First-principles data

Q: What does r2SCAN+D3(BJ)-ATM give for Ru replacing Zn in kesterite-type copper zinc germanium sulfide (1 of 4 replaced)?
A: The ΔE_sub is 2.49 eV.

Task: estimate the r²SCAN result for Ga replacing Al in AlZn4Cu3Y2 in P-4m2, No. 115 (1 of 4 replaced).
Answer: ΔE_sub -0.06 eV

Q: What does r²SCAN give for Sc substituting for Ti in MoSi2-type Ti2Pd in I4/mmm (1 in 18)?
A: The ΔE_sub is 0.14 eV.

Task: estimate the PBEsol result for Al replacing In in InAgSTe in I2_12_12_1, No. 24 (1 of 8 replaced).
Answer: ΔE_sub -0.72 eV

Q: What does r2SCAN+SOC give for Sn replacing Sb in Ga2Zr5Sb in Fmmm, No. 69 (1 of 4 replaced)?
A: The ΔE_sub is 0.75 eV.

Task: estimate the rMS-RPBEl result for Be replacing Au in A15 AuTa3 in Pm-3n, No. 223 (1 of 8 replaced) (remark: doubtful: it includes the strain energy of another functional's geometry).
Answer: ΔE_sub 0.39 eV

Task: estimate the PBEsol result for Zr replacing Sr in AgPd4Sr in F-43m, No. 216 (1 of 4 replaced).
Answer: ΔE_sub -0.59 eV

Task: estimate the GAM result for Co replacing Ni (site 1 of 2) in Al4AgNi3 in P4/mmm, No. 123 (1 of 12 replaced) (remark: doubtful: it includes the strain energy of another functional's geometry).
Answer: ΔE_sub 0.43 eV

Task: estimate the r2SCAN-L result for Se replacing S (site 2 of 2) in Cd2MgS3 in Immm, No. 71 (1 of 15 replaced) (remark: doubtful: it includes the strain energy of another functional's geometry).
Answer: ΔE_sub 0.35 eV

Task: estimate the MACE-MPA-0 (machine-learned potential) result for As substituting for N (4-fold site) in Ta4N5 in I4/m (1 in 20).
Answer: ΔE_sub 2.65 eV

Task: estimate the PBEsol result for Mn replacing Zr in Sn2Ti3Zr3Si in P-62m, No. 189 (1 of 9 replaced).
Answer: ΔE_sub 2.21 eV

Task: estimate the PBEsol result for O replacing N (site 5 of 5) in AlIn4N5 in R3m, No. 160 (1 of 15 replaced) (remark: doubtful).
Answer: ΔE_sub -2.35 eV

Task: estimate the PBEsol result for Eu replacing Sr in RhMgSr2O6 in R-3, No. 148 (1 of 6 replaced) (remark: not the ground state; doubtful).
Answer: ΔE_sub -1.53 eV

Task: estimate the r²SCAN result for Fe replacing Ru in NiRu2Ba3O9 in P-3m1, No. 164 (1 of 4 replaced) (remark: not the ground state; doubtful).
Answer: ΔE_sub 0.05 eV

Task: estimate the PBEsol result for Y substituting for Hf in Hf4AlP in P4/mcc (1 in 16).
Answer: ΔE_sub 0.76 eV

Q: What does HSE06 give for Sb replacing S in Pb4SSe3 in P-1, No. 2 (1 of 4 replaced) (remark: doubtful: it includes the strain energy of another functional's geometry)?
A: The ΔE_sub is 1.98 eV.